Calculated properties

HgZn3Se4 in P-43m; r²SCAN; mass density: 6.090 g cm⁻³; mean distance to the closest neighbouring atom: 2.489 Å; unit-cell edge length a: 5.792 Å; Se-site bond length averaged over the 4 nearest neighbours: 2.510 Å
La2GaSi2 in Immm; r²SCAN; mass density: 5.648 g cm⁻³; mean distance to the closest neighbouring atom: 2.781 Å; unit-cell edge length a: 4.296 Å; b: 5.928 Å; unit cell dimension c: 9.323 Å; Ga-site bond length averaged over the 4 nearest neighbours: 2.779 Å
Li2SrSnTe2Se2 in Fmm2; r²SCAN; mass density: 4.564 g cm⁻³; mean distance to the closest neighbouring atom: 2.729 Å; unit-cell edge length a: 10.06 Å; b: 10.67 Å; unit cell dimension c: 8.587 Å; mean nearest-neighbour (NN) distance of selenium for a coordination number of 3: 2.654 Å
TaRh$_2$Al in P4/mmm, #123; r²SCAN; mass density: 11.90 g cm⁻³; mean distance to the closest neighbouring atom: 2.626 Å; unit-cell edge length a: 2.885 Å; unit cell dimension c: 6.936 Å; Rh-site bond length averaged over the 13 nearest neighbours: 2.778 Å
MgYAlSi$_2$ in P3m1, #156; r²SCAN; mass density: 3.063 g cm⁻³; mean distance to the closest neighbouring atom: 2.656 Å; unit-cell edge length a: 4.236 Å; unit cell dimension c: 6.852 Å; Si-site bond length averaged over the 7 nearest neighbours: 2.758 Å
Sc$_6$Co$_3$NiZn$_2$ in I4mm, #107; GGA-PBEsol; mass density: 5.570 g cm⁻³; mean distance to the closest neighbouring atom: 2.698 Å; unit-cell edge length a: 4.420 Å; unit cell dimension c: 19.41 Å; mean nearest-neighbour (NN) distance of cobalt for a coordination number of 8: 2.682 Å; mean nearest-neighbour (NN) distance of nickel for a coordination number of 8: 2.688 Å
Pt$_3$Ni$_2$Cd in P4/mmm, #123; GGA-PBEsol; mass density: 16.05 g cm⁻³; mean distance to the closest neighbouring atom: 2.619 Å; unit-cell edge length a: 2.778 Å; unit cell dimension c: 10.93 Å; Cd-site bond length averaged over the 12 nearest neighbours: 2.838 Å
Ta$_6$AgSn in Pm-3, #200; r²SCAN; mass density: 15.01 g cm⁻³; mean distance to the closest neighbouring atom: 2.696 Å; unit-cell edge length a: 5.256 Å; Ag-site bond length averaged over the 12 nearest neighbours: 2.935 Å